Computed values

formula	symmetry	system	method	remark	result
WSSe	Pm, #6	two-dimensional structure, 4 layers	HSE06+D3(BJ)	-	CBM effective mass 0.43 m0
La2Pd4Sn3Ge	C222, #21	Mg on the Sn site (Mg_Sn) (4-fold site), 1 in 9	BEEF-vdW	-	near-Fermi-level density of states (DOS, window half-width ≈ 0.4 eV) 0.602 states/eV per atom
PtAu4Cu5	P4/mmm	(101) surface, 11.0 Å film	HSE06	-	theoretical band gap E_g 0.0 eV
MnFe2Ni2(0001) slab	R-3m, #166	8.0 Å film	LDA	-	net magnetic moment μ 2.0 μB/atom
Ca3Cu4Ga4	I-43m	Pt substituting for Cu, 1 in 16	HSE12	-	near-Fermi-level density of states (DOS, window half-width ≈ 0.4 eV) 0.347 states/eV per atom
YScO4	Cm, #8	-	HSE06	-	minimum interatomic distance 1.437 angstrom
XA-type Fe2CoSi	-	-	BEEF-vdW	-	theoretical band gap E_g 0.0 eV
SrB2PtO6	R-3	Ge substituting for B, 12.5% Ge	PBEsol+SOC	-	total magnetization of the cell 0.983 Bohr magnetons; maximum atom-resolved spin moment 0.555 Bohr magnetons; maximum absolute site-resolved orbital moment m_orb 0.182 Bohr magnetons
Mg2YPd3	P4/mmm, #123	La on the Y site (La_Y), 1 in 4	MS0	doubtful: it includes the strain energy of another functional's geometry	substitution energy E_sub 0.7 eV
HfZr2Ga2	P4/mbm, #127	-	MS-PBEl	doubtful: it includes the strain energy of another functional's geometry	formation energy from the elements -0.6 eV/atom
GdScO3 (gadolinium scandium oxide)	P21/m, #11	(010)-oriented surface, 7.7 Å film	r2SCAN	-	VBM depth below vacuum 5.0 eV
CoAgAl2	Fm-3m, #225	-	PBEsol	-	single-crystal elastic constant C44 81.57 GPa; Poisson's ratio from the Hill-averaged bulk and shear moduli 0.357; longitudinal sound velocity v_l (polycrystalline) 5.574 km s⁻¹; polycrystalline transverse sound velocity 2.630 km s⁻¹; Debye characteristic temperature from elastic data 370.0 K
LaPtAlO6	P312, #149	neutral interstitial Pt (Pt_i), 27-atom cell	MS2	-	near-Fermi-level density of states (DOS, window half-width ≈ 0.4 eV) 0.459 states/eV per atom
alpha-iron disilicide	-	-	BEEF-vdW	-	near-Fermi-level density of states (DOS, window half-width ≈ 0.4 eV) 0.435 states/eV per atom
PdAsO4(110) slab	I41md, #109	4.6 Å film	r2SCAN	-	surface energy σ 0.6 J/m2
Na2AgSbBr6	R3, #146	neutral Br vacancy defect (Vac_Br) (site 2 of 2), 30-atom cell	r2SCAN50	-	theoretical max. energy gap near E_F 4.087 eV; theoretical E_gap (HOMO-LUMO) 4.087 eV; total magnetization of the cell 1 Bohr magnetons; maximum atom-resolved spin moment 0.449 Bohr magnetons
La2Mn2Rh3B4	Fmmm, #69	-	r2SCAN	-	mean separation ⟨d⟩ between rhodium and its 4 closest neighbors 2.155 angstrom
CaTi2O4-type magnesium aluminium oxide	-	P on the Mg site (P_Mg), 1 in 10	GW (G0W0 from r2SCAN)	-	theoretical max. energy gap near E_F 3.857 eV; theoretical E_gap (HOMO-LUMO) 3.857 eV
MgCdO2	Pmmn, #59	neutral O vacancy defect (Vac_O) (next to 2 Cd and 4 Mg), 32-atom cell	GW (G0W0 from r2SCAN)	-	theoretical max. energy gap near E_F 2.495 eV; theoretical E_gap (HOMO-LUMO) 2.495 eV
Cu2CdSiSSe3(010) slab	Cm, #8	11.9 Å film	N12-SX	-	conduction band minimum below the vacuum level 3.9 eV
MgLa2VO6	R-3, #148	-	HSE06	-	V/N 12 A^3/atom
CdZn2Se2Te(11-20) slab	P3m1, #156	4.2 Å film	PBEsol	-	conduction band minimum below the vacuum level 3.4 eV
TaPd2Au6	C2/m	(100) surface, 11.7 Å film	r2SCAN	doubtful	near-Fermi-level density of states (DOS, window half-width ≈ 0.2 eV) 0.464 states/eV per atom
AuAg6In2	C2/m	-	r2SCAN	-	near-Fermi-level density of states (DOS, window half-width ≈ 0.4 eV) 0.269 states/eV per atom; polycrystalline shear modulus in the Voigt-Reuss-Hill approximation 24.63 GPa; VRH-averaged elastic modulus E 68.12 GPa; Poisson's ratio from the Hill-averaged bulk and shear moduli 0.383; longitudinal sound velocity v_l (polycrystalline) 3.460 km s⁻¹; polycrystalline transverse sound velocity 1.506 km s⁻¹
U2Co2In	P4/mbm	Zr substituting for U, 1 in 12	HSE06	doubtful: it includes the strain energy of another functional's geometry	substitution energy E_sub -1.5 eV
CoMoAs2(10-10) slab	P63/mmc, #194	14.8 Å film	OFR2	-	near-Fermi-level density of states (DOS, window half-width ≈ 0.2 eV) 0.653 states/eV per atom
MoAl4	Cm, #8	Cd on the Mo site (Cd_Mo) (10-fold site), 1 in 6	PBEsol	-	substitution energy E_sub 2.5 eV
CdO	Fm-3m	Ta substituting for Cd, 1 in 16	optB86b-vdW	-	near-Fermi-level density of states (DOS, window half-width ≈ 0.4 eV) 0.094 states/eV per atom
NbW2Mo	Fm-3m, #225	Ta on the Nb site (Ta_Nb), 25% Ta	WC	-	near-Fermi-level density of states (DOS, window half-width ≈ 0.4 eV) 0.445 states/eV per atom
Cd5ZnS4Se2	Pmm2, #25	neutral S vacancy defect (Vac_S) (site 2 of 3), 24-atom cell, from the pure elements	PBEsol	-	E_form 2.8 eV
La4Ga2Al	R-3m, #166	Cu on the Ga site (Cu_Ga), 1 in 8	r2SCAN	-	substitution energy E_sub 1.0 eV
hexagonal perovskite Ba3CaRu2O9	-	F on the O site (F_O) (next to 1 Ru), 1 in 18	PBEsol	not the ground state	lattice parameter a 5.859 angstrom; unit cell dimension c 14.35 angstrom; average nearest-neighbor distance at the doped site 2.081 angstrom; ΔV_atom/V_atom 0.670 %